GGA-PBEsol run on BaSrSn2Br12 (space group R-3m) finished: average electron effective mass = 0.31 m_e
HLE17 run on hexagonal BP (space group P6₃/mmc, no. 194), -0.75% equibiaxial strain in (0001) (remark: doubtful) finished: average electron effective mass = 0.32 m_e [experiment: unstrained BP (zincblende, F-43m): electron mass 0.67 m_e (300 K)]
mBEEF run on tetragonal Sr₃PbS₄ (space group P4/mmm, no. 123), cell parameters taken from Sr₃CaS₄ finished: average electron effective mass = 0.24 m_e
HSE run on SiO2 (space group P6322), -1% uniaxial strain along [1-100] finished: average electron effective mass = 0.57 m_e [experiment: SiO2 (amorphous): electron mass 0.5 m_e (film, tunnelling effective mass, thermally grown thin oxide, Fowler-Nordheim tunnelling)]
HISS run on tetragonal PbTiO₃, applied [110]–[001] shear of +1.5% (remark: doubtful) finished: average electron effective mass = 1.06 m_e
mTASK run on fcc Ar (space group Fm3̄m, no. 225) finished: average electron effective mass = 0.61 m_e [experiment: electron mass 0.5 m_e (solid, from Wannier series of Xe impurity, impurity exciton spectra)]
HSE run on trigonal BaPbTeO₆ (space group P312, no. 149) finished: average electron effective mass = 0.45 m_e
GGA-PBEsol run on rhombohedral InAlS₃ (space group R3c, no. 161) finished: average electron effective mass = 0.14 m_e
WC run on rhombohedral Hf₃ZrO₈ (space group R3̄m, no. 166), under 15 GPa pressure finished: average electron effective mass = 0.96 m_e
LDA run on tetragonal Pb₂Mg₂SSe₃ (space group P4mm, no. 99), +3% biaxial (110) strain at constant perpendicular cell length finished: average electron effective mass = 0.62 m_e
HSE run on cubic SiN₂ (space group Pa3̄, no. 205), uniaxial strain ∥ [001]: -2.4% finished: average electron effective mass = 0.62 m_e
HSE run on cubic Cs₂LiCoC₆N₆ (space group Fm3̄m, no. 225) (remark: doubtful) finished: average electron effective mass = 4.35 m_e